Simulation summary

Calculations on Fm-3m Co(100) on Fmmm Cs2P3(001) with r2SCAN+rVV10 yield a shortest distance across of 3.27 Å and an interface dipole of 3.05 eV. Calculations on Sb2Te3 on InSe with r2SCAN+rVV10 with HSE06 band edges (remark: this method failed a lab check: barrier for holes) yield a hole barrier from the lower sheet into the upper of -1.21 eV. Calculations on Pd₄Se (001) (P-42₁c) on ZrO₂ (100) (Pca2₁) with r2SCAN+rVV10 yield a shortest distance across of 2.07 Å and an interface dipole of 0.136 eV. With r2SCAN+rVV10, we obtain for Ag (111) (Fm-3m) on ZnS (110) (F-43m), coincidence cell 3 a shortest distance across of 2.51 Å and an interface dipole of -0.422 eV. Calculations on MoSSe on In2Se3-tet with r2SCAN+rVV10 with HSE06 band edges (remark: this method failed a lab check: barrier for holes) yield a hole barrier from the lower sheet into the upper of 0.0918 eV. With r2SCAN+rVV10 with HSE06 band edges, we obtain for a Nb₃Sn (100) (Pm-3n)/Sc₄C₃ (100) (I-43d) Schottky contact (remark: this method failed a lab check: a barrier's change between two metals on one substrate) an electron barrier of 0.434 eV and a hole barrier of 0.535 eV. Calculations on TiSe₂/1L MoSSe (Se side down) with r2SCAN+rVV10 with HSE06 band edges (remark: this method failed a lab check: a barrier's change between two contacts, against spectra) yield an electron barrier of 1.68 eV and a hole barrier of 0.266 eV. Calculations on Pmmn Cu3Al(001) on P42/nmc Zn3P2(001) with r2SCAN+rVV10 (remark: this method failed a lab check: work of separation) yield a work of separation of 1.42 J/m². Calculations on SrWO₄ (001) (I4₁/a) on ZnO (11-20) (P6₃mc) with r2SCAN+rVV10 yield a work of separation of 1.29 J/m², a shortest distance across of 1.98 Å and an interface dipole of 0.0635 eV. Calculations on P4/nmm BaHCl(101) on I41/amd BaCu2O2(112) with r2SCAN+rVV10 yield a work of separation of 0.896 J/m², a shortest distance across of 1.77 Å and an interface dipole of -0.226 eV. With r2SCAN+rVV10, we obtain for Al₅C₃N (0001) (P6₃/mmc) on ZnTe (110) (F-43m) a work of separation of 0.262 J/m², a shortest distance across of 2.16 Å and an interface dipole of -0.634 eV. With r2SCAN+rVV10, we obtain for GaGeTe (0001) (R-3m) on Mg₄Nb₂O₉ (0001) (P-3c1) a work of separation of 0.394 J/m², a shortest distance across of 3.04 Å and an interface dipole of 0.303 eV.